At the r2SCAN level, the Ca-Cu-Ga compound CaCu2Ga2 (P4/nmm, #129) shows a ΔEf of -0.34 eV per atom.

At the r2SCAN level, the Tb-Cu-Al compound TbCu4Al8 (I4/mmm, #139) (remark: 4f moments left out) shows a magnetization M of 0.00 μB/atom.

According to a search for hops corrected in HSE06 (with a learned potential, which alone relaxed some or all structures), GdVO4 (gadolinium vanadium oxide) (I41/amd, #141) (ion: H, by: interstitial, directions: 1) has a HSE06 migration barrier of interstitial H along the lowest-energy path of 0.342 eV.

At the DD-r²SCANH with spin-orbit coupling level, Sr2GaO3Br (P4/nmm, #129) shows a difference between the lowest direct and fundamental band gaps (E_dir − Eg) in DD-r2SCANH of 0.22 eV.

At the r2SCAN level, the (11-21) surface of Ho-Cu-Al compound HoCuAl (P-62m, #189) shows a surface energy per unit area of 1.41 J m⁻².

According to r2SCAN, dilute-limit Zr incorporation in Ti8C2N3 (C2/m, #12) has an E_sol(Zr) of 0.02 eV, a heat of solution of zirconium at its solubility limit of 0.31 eV and a ΔV_rel(Zr) of 4.3 Å^3.

According to r²SCAN+rVV10, Nd2ZnSb4 (neodymium zinc antimonide) (P-4m2, #115) (remark: another defect is cheaper) has a minimum swap energy ΔE_swap over pairs of unlike atoms of 2.38 eV.

At the RPBE level, the (0 1 0) surface of KPd4Se2 (potassium palladium selenide) (Cmmm, #65) (remark: relaxed again to a volume 8% larger than its try's) shows a H adsorption energy (RPBE) of 0.18 eV.

At the r²SCAN+U level, MgV2O5 (magnesium vanadium oxide) (Cmcm, #63) shows a shear modulus of 42 GPa and a Young modulus of 111 GPa.

According to r²SCAN+rVV10, SmScO3 (samarium scandium oxide) (Pnma, #62) has a crystallographic density Dx of 6.43 g cm⁻³ and a decomposition energy (negative if stable) of -40 meV/atom.

At the HSE06 level, Zn3SeS2 (Imm2) shows a calculated band gap of 2.92 eV.

At the r2SCAN level, Ba2InO3Br (P4/nmm, #129) shows a ΔEf of -2.49 eV per atom.

According to r2SCAN, the (1 0 5) surface of LiBa4CuO4(CO3)2 (I-42m, #121) (remark: may be polar) has a surface energy per unit area of 0.76 J m⁻².

According to r2SCAN, Y3Fe2Ga3O12 (yttrium iron gallium oxide) (Ia-3d, #230) has a shear modulus of 85 GPa and a Young modulus of 218 GPa.

At the PBEsol level, Sr8Bi5As (strontium bismuth arsenide) (I-4, #82) shows a shear modulus of 15 GPa and a Young modulus of 39 GPa.

At the r²SCAN+rVV10 level, InAlN2 (indium aluminum nitride) (Pmc21, #26) shows a crystallographic density Dx of 5.56 g cm⁻³, a decomposition energy (negative if stable) of 36 meV/atom and a cohesive energy Ec of 4.87 eV per atom.

According to a hydrogen-like model (on r²SCAN+rVV10's band mass), a V_In center in In4As3P (Pmm2, #25) (remark: a hydrogen-like estimate) has a donor level below the CBM (DD-RSH-CAM) of 0.00 eV and a DD-RSH-CAM energy separation between the deepest defect level and the nearer of the VBM and CBM of 0.00 eV.

At the r²SCAN+rVV10 level, La3PbN (Pm-3m) shows a ΔEf of -1.13 eV per atom.

According to the study of doping limits (r²SCAN, against HSE06's band edges), Cu2CdSiTe2S2 (C2, #5) has an n-type pinning energy below the CBM of 1.014 eV and a p-type Fermi level limit above Ev of -0.10 eV.

At the r2SCAN level, the (211) surface of Ti2Zn2Al (P4/m) shows a surface energy per unit area of 1.69 J m⁻².

At the r²SCAN+rVV10 level, NbAl31Bi16Sb16 (niobium aluminum bismuth antimonide) (C2, #5) shows a ΔEf of -0.07 eV per atom.

According to r2SCAN, AlCl3 (C2/m) (no spin) has a crystallographic density Dx of 2.37 g cm⁻³ and a cohesive energy Ec of 3.65 eV per atom. Experiment gives AlCl3 (C2/m) a cohesive energy of 333.6 kcal/mol. Experiment gives AlCl3 (monoclinic, C2/m) a density of 2.48 g/cm³ (calculated from unit cell).

At the r2SCAN level, the (1 1 0) surface of Hf-Nb-Mo compound HfNb2Mo (F-43m, #216) shows a surface energy per unit area of 2.15 J m⁻².

At the r2SCAN level, La3Zn3Si2 (lanthanum zinc silicide) (Cmcm, #63) shows a magnetization M of 0.00 μB/atom.

According to r²SCAN+rVV10, In4SeS5 (P3m1, #156) has a magnetization M of 0.00 μB/atom.

At the HSE06 (on a learned potential's structures, which DFT didn't relax again where its forces were small, with any size correction from that potential's own relaxations, and in HSE06's lattice) level, Fe2Ge3O8 (C2/m, #12) shows a HSE06 migration barrier of interstitial Cu along the lowest-energy path of 0.086 eV.

According to r2SCAN, ZrIrCu (Cmcm) has a magnetization M of 0.00 μB/atom.

According to r²SCAN+rVV10, Hf10In3Sb3 (hafnium indium antimonide) (P-62m, #189) has a shear modulus of 49 GPa and a Young modulus of 131 GPa.

At the the study of a defect (r²SCAN, against HSE06's band edges) level, interstitial Mg in Ga2Al4O9 (P-3c1) shows a ΔEf of the defect at midgap under optimal growth conditions for its formation of 3.30 eV and an energy to form the interstitial from its elemental reservoir at a mid-gap Fermi level of 0.27 eV.

According to r2SCAN, K5P3O10 (C2/c, #15) has a r2SCAN electronic dielectric constant of 2.21.

According to r2SCAN, nickelphosphide (Ni3P) has a crystallographic density Dx of 8.08 g cm⁻³, a decomposition energy (negative if stable) of -16 meV/atom, a cohesive energy Ec of 4.77 eV per atom and a DOS(EF) of 0.54 per eV per atom. Experiment gives it a density of 7.7 g/cm³ (Fe3P type, 298 K).

At the r2SCAN level, Ti2CSe (P63/mmc, #194) shows a ΔEf of -1.22 eV per atom.